KLi2SbS4 (space group I-42m), +4.5% shear strain between [110] and [001] by DFT-PBEsol -> energy relative to the unstrained cell 2.167 meV/atom, shear stress 0.662 GPa
chalcopyrite GaCuS$_2$, -1% [110] uniaxial strain by DFT-PBEsol -> energy relative to the unstrained cell 0.605 meV/atom, uniaxial stress, positive in tension -1.060 GPa
PoTeSe$_4$ (space group P2/m), +5.4% shear, axes [100] and [010] by r2SCAN+D3(BJ) -> energy relative to the unstrained cell 7.470 meV/atom, shear stress 1.553 GPa
Ba2HFI2 (space group P-4m2), +0.8% uniaxial strain along [110] by DFT (LDA) -> energy relative to the unstrained cell 0.269 meV/atom, uniaxial stress, positive in tension 0.466 GPa
ordered Sn$_{0.5}$Ge$_{0.25}$Si$_{0.25}$ (space group R3m), biaxially strained by +1.5% in the (0001) plane by PET-OMAD-S (machine-learned potential) -> energy relative to the unstrained cell 4.386 meV/atom, mean in-plane stress, positive in tension 1.642 GPa
CuCaTeF (space group P4/nmm), under biaxial strain of +1.5% in the (001) plane, other dimensions fixed by DFT-PBEsol -> energy relative to the unstrained cell 3.394 meV/atom, mean in-plane stress, positive in tension 2.170 GPa
ordered In$_{0.25}$Al$_{0.75}$Sb (space group Pmm2), -1.6% [100] uniaxial strain by PBEsol+D3 -> energy relative to the unstrained cell 1.830 meV/atom, uniaxial stress, positive in tension -1.229 GPa
Ga$_3$InP$_3$As (space group Amm2), -1% [001] uniaxial strain by MACE-MPA-0+D3(BJ) (machine-learned potential) -> energy relative to the unstrained cell 0.506 meV/atom, uniaxial stress, positive in tension -0.720 GPa